Computed values

| compound | symmetry | functional | remark | formation enthalpy [eV atom⁻¹] |
|---|---|---|---|---|
| W$_3$SnS$_3$Se$_5$ | P3m1, No. 156 | rSCAN | doubtful: it includes the strain energy of another functional's geometry | -0.49 |
| LaGaO$_3$ | Imma, No. 74 | PBE | - | -2.68 |